{"formula": "W3Mo2", "sg": "C2/m", "xc": "DFT-r2SCAN", "volume [Å³ per atom]": 15.9}